DFT results

rigid-ion Morse (force field) run on Sc2TiO5 in Cmcm, +2.4% biaxial strain in the (001) plane, other dimensions held finished: elastic strain energy = 19.19 meV/atom, direction-averaged in-plane stress σip (positive for tension) = 9.355 GPa
PBEsol run on AgGaSe3Zn in Cm, +1.5% uniaxial strain along [010] finished: elastic strain energy = 0.943 meV/atom, σ (uniaxial, tension positive) = 0.848 GPa, average DOS within approximately ±0.2 eV of the Fermi level = 0.036 states/eV per atom
r2SCAN run on FeSi-type CoSi, +3% biaxial strain in the (110) plane finished: elastic strain energy = 25.14 meV/atom, direction-averaged in-plane stress σip (positive for tension) = 12.22 GPa
PET-OMAD-S (machine-learned potential) run on Be4MgSSe4 in R3m, +2% biaxial strain in the (10-10) plane finished: elastic strain energy = 6.468 meV/atom, direction-averaged in-plane stress σip (positive for tension) = 2.828 GPa
EAM (force field) run on Cu4Ti3 in I4/mmm, -2.4% uniaxial strain along [001] finished: elastic strain energy = 1.056 meV/atom, σ (uniaxial, tension positive) = -1.052 GPa
SevenNet-l3i5 (machine-learned potential) run on CdLiYb in P-6m2, -4.5% uniaxial strain along [11-20] finished: elastic strain energy = 5.841 meV/atom, σ (uniaxial, tension positive) = -1.444 GPa
r2SCAN run on stannite CdCu2S4Sn, +1% uniaxial strain along [100] finished: elastic strain energy = 0.249 meV/atom, σ (uniaxial, tension positive) = 0.419 GPa
PET-OMat-S (machine-learned potential) run on Ge2PdPt in Pmn2_1, +0.75% biaxial strain in the (001) plane finished: elastic strain energy = 1.076 meV/atom, direction-averaged in-plane stress σip (positive for tension) = 1.362 GPa
PET-OMat-S (machine-learned potential) run on Hf7N4Ta in P3m1, -1.6% biaxial strain in the (0001) plane finished: elastic strain energy = 9.235 meV/atom, direction-averaged in-plane stress σip (positive for tension) = -6.206 GPa
PBEsol run on La2O6ScY in P-6m2, -3% uniaxial strain along [0001] finished: elastic strain energy = 17.66 meV/atom, σ (uniaxial, tension positive) = -9.686 GPa
PET-OMat-S (machine-learned potential) run on C4NiS8Ta8 in R-3m, +0.5% biaxial strain in the (0001) plane finished: elastic strain energy = 0.716 meV/atom, direction-averaged in-plane stress σip (positive for tension) = 1.486 GPa
SevenNet-l3i5 (machine-learned potential) run on AgCuMgZn6 in Cm, +1.5% biaxial strain in the (010) plane, other dimensions held finished: elastic strain energy = 3.349 meV/atom, direction-averaged in-plane stress σip (positive for tension) = 2.253 GPa
r2SCAN run on AgAu3CuSn3 in P3m1, +1.5% biaxial strain in the (10-10) plane (remark: doubtful) finished: elastic strain energy = 1.951 meV/atom
r2SCAN run on CsSbTe2 in R3m, +3.6% shear strain between [0001] and [11-20] finished: elastic strain energy = 2.676 meV/atom, τ_shear = 0.587 GPa
MACE-MPA-0 (machine-learned potential) run on ordered Sc4.5Al1.5N in P-3m1, +3% biaxial strain in the (0001) plane finished: elastic strain energy = 19.86 meV/atom, direction-averaged in-plane stress σip (positive for tension) = 5.369 GPa
PBEsol run on F3Lu in Pm-3m, +2.4% uniaxial strain along [001] finished: elastic strain energy = 6.512 meV/atom, σ (uniaxial, tension positive) = 4.822 GPa
r2SCAN run on ordered In0.375Ga0.5Al0.125As in Pm, +2% biaxial strain in the (010) plane, other dimensions held finished: elastic strain energy = 9.396 meV/atom, direction-averaged in-plane stress σip (positive for tension) = 2.951 GPa
r²SCAN-L run on Al3Ru2 in I4/mmm, +1.5% uniaxial strain along [100] finished: elastic strain energy = 2.676 meV/atom, σ (uniaxial, tension positive) = 3.856 GPa
WC run on Ba2Br2MgS2 in I4/mmm, +3.6% biaxial strain in the (001) plane, other dimensions held finished: elastic strain energy = 22.29 meV/atom, direction-averaged in-plane stress σip (positive for tension) = 3.162 GPa
SOGGA run on Ag5SbS4 in C2/m, -1% uniaxial strain along [100] finished: elastic strain energy = 0.452 meV/atom, σ (uniaxial, tension positive) = -0.748 GPa
r²SCAN+rVV10 run on BrPdS in C2/m, +3% biaxial strain in the (001) plane finished: elastic strain energy = 9.356 meV/atom, direction-averaged in-plane stress σip (positive for tension) = 2.135 GPa
EAM (force field) run on L12 Al3Ti in Pm-3m, -2% uniaxial strain along [110] finished: elastic strain energy = 3.641 meV/atom, σ (uniaxial, tension positive) = -3.647 GPa
EAM (force field) run on AlTi6W5 in Immm, +3% uniaxial strain along [100], other dimensions held finished: elastic strain energy = 14.80 meV/atom, σ (uniaxial, tension positive) = 9.182 GPa
PBEsol run on Al3Pt2 in P-3m1, -2.4% uniaxial strain along [0001] (remark: doubtful) finished: elastic strain energy = 8.166 meV/atom